Calculated properties

formula & system & functional & remark & result \\
\hline
bare Cu(111) surface & reaction HfI4 → HfI3* + I* at a full inhibitor layer of butanethiol (bound by BuSH → C4H9S* + ½ H2; 6.1 per nm²), surface cell area 1.48 nm², p = 10 Pa & transition-state theory on optB88-vdW//r²SCAN+rVV10 & not checked against measurements; a higher saddle may lie on the way; a product has no bond to the surface, and might desorb; an inhibitor lifts off the surface, over an unknown barrier; an unconfirmed saddle; includes a rearrangement of the surface; the inhibitors move aside, over an unknown barrier; with estimated vibrations & log10 of the reverse rate constant in s⁻¹ (250 °C) -6.2 \\
bare W(110) surface & reaction Ru(PhEt)(Et-chd) → C16H21Ru* + H* (by C-H scission; Ru(PhEt)(Et-chd) = (1-ethyl-1,4-cyclohexadiene)(ethylbenzene)ruthenium), surface cell area 1.13 nm², p = 10 Pa & transition-state theory on rev-vdW-DF2//r²SCAN+rVV10 & this method missed its lab check on sticking probabilities; crowded by its periodic images & log10 of the reverse rate constant in s⁻¹ (250 °C) 5.8; log10 of the reaction probability per collision (250 °C) 0.0 \\
O-Mo(NMe2)3* on amorphous SiO$_2$ (4.1 OH nm⁻²) formed from Mo(NMe2)4 and O-H* by HNMe2 elimination & reaction Mo(NMe2)3* + H2 → MoH(NMe2)2* + HNMe2, surface cell area 1.45 nm², p = 10 Pa & transition-state theory on r²SCAN+rVV10 & not checked against measurements; a structure isn't fully relaxed; one patch of a glass that a learned potential made; the slab has a lower form & log10 of the reverse rate constant in s⁻¹ (250 °C) 8.1; Arrhenius activation energy of desorption of the gaseous product (250 °C) 0.61 eV; log10 of the prefactor of desorption of the gaseous product in s⁻¹ (250 °C) 17.9; log10 of the rate constant of desorption of the gaseous product in s⁻¹ (250 °C) 12.0; log10 of the reaction probability per collision (250 °C) -10.9 \\
OH-terminated amorphous HfO$_2$ (6.7 OH nm⁻²) & reaction O-[C5H13O2Si]* + Hf(OtBu)4 → O-Hf(OtBu)3* + [C5H13O2Si]OtBu* (Hf(OtBu)4 = tetrakis(tert-butoxo)hafnium) at a full inhibitor layer of trimethoxy(propyl)silane (bound by Si(nPr)(OMe)3 + H* → SiC5H13O2* + CH4O; 2.5 per nm²), surface cell area 1.19 nm², p = 10 Pa & transition-state theory on rev-vdW-DF2//r²SCAN+rVV10 & not checked against measurements; a higher saddle may lie on the way; an unconfirmed saddle; one patch of a glass that a learned potential made; other bonds change too; with estimated vibrations & log10 of the reverse rate constant in s⁻¹ (250 °C) 4.4 \\
β-Si3N4(0001) with 6.0 OH and 6.0 NH per nm² & reaction O-H* + HfCl4 → O-HfCl3* + HCl, 1.50 nm² cell, gas at 10 Pa & transition-state theory on ωB97M-V//r²SCAN+rVV10 & r2SCAN+rVV10 missed its lab check on sticking probabilities; a lower path may exist; the slab has a lower form & log10 of the reverse rate constant in s⁻¹ (250 °C) 7.6; log10 of the reaction probability per collision (250 °C) -5.4 \\
bare Ru(0001) surface & reaction MoO2Cl2 → MoO2Cl2* (between the inhibitors) at a full inhibitor layer of butanethiol (bound by BuSH → C4H9S* + ½ H2; 5.7 per nm²), less one molecule per cell,, surface cell area 1.57 nm², p = 10 Pa & transition-state theory on r²SCAN+rVV10 & not checked against measurements; from a constrained structure, not a true saddle; the top may be a constrained point on the way into the layer; with estimated vibrations & log10 of the reverse rate constant in s⁻¹ (400 °C) -6.1; log10 of the reaction probability per collision (400 °C) -1.8 \\
clean (100)-oriented TiN surface & reaction Ru(EtCp)2 → C14H17Ru* + H* (by C-H scission, on the surface's metal atoms; Ru(EtCp)2 = bis(ethylcyclopentadienyl)ruthenium) at a full inhibitor layer of 1,3-dimethylimidazol-2-ylidene (bound by IMe → C5H7N2* + ½ H2; 3.4 per nm²), less one molecule per cell,, surface cell area 1.78 nm², p = 10 Pa & transition-state theory on rev-vdW-DF2//r²SCAN+rVV10 & not checked against measurements; a higher saddle may lie on the way; an unconfirmed saddle; other bonds change too; with estimated vibrations & log10 of the reverse rate constant in s⁻¹ (250 °C) 6.1 \\
bare Mo(110) surface & reaction HfCl4 → HfCl3* + Cl* at a full inhibitor layer of pyridine (bound by pyridine → C5H4N* + ½ H2; 4.6 per nm²), surface cell area 1.54 nm², p = 10 Pa & transition-state theory on optB88-vdW//r²SCAN+rVV10 & not checked against measurements; other bonds change too; with estimated vibrations & log10 of the reverse rate constant in s⁻¹ (250 °C) 3.4 \\
OH-terminated amorphous Al$_2$O$_3$ (7.2 OH nm⁻²) & reaction OH* + benzotriazole → C6H4N3* + H2O, surface cell area 1.11 nm², p = 10 Pa & transition-state theory on HSE06-D3(BJ)//r²SCAN+rVV10 & r2SCAN+rVV10 missed its lab check on sticking probabilities; a higher saddle may lie on the way; one patch of a glass that a learned potential made; other bonds change too; the slab has a lower form & log10 of the reverse rate constant in s⁻¹ (250 °C) 12.8; log10 of the reaction probability per collision (250 °C) 0.0 \\